Computed values

1. (101)-oriented α-cristobalite SiO$_{2}$ with a single-silanol surface concentration of 4.9 × 10¹⁴ cm⁻², Si atom (in C3H9OSi; bonded to O and 2 C, and to O of the surface) of the adsorbed product of the step O-SiMe3* + H2O2 → O-SiMe2(OMe)* + H2O (earlier: SiMe3(NMe2) binds at O-H and loses NMe2 as HNMe2), at a coverage of 0.61/nm²: r2SCAN ΔSCF on r2SCAN+rVV10 geometries (remark: not checked against measurements; the product may have lower forms) core-level Si 2p3/2 binding-energy shift (relative to Si bonded to N and 3 C in gaseous SiMe3(NMe2)) 1.48 eV, initial-state part of the Si 2p3/2 shift (relative to Si bonded to N and 3 C in gaseous SiMe3(NMe2)) 1.76 eV, final-state (screening) part of the Si 2p3/2 shift (relative to Si bonded to N and 3 C in gaseous SiMe3(NMe2)) -0.28 eV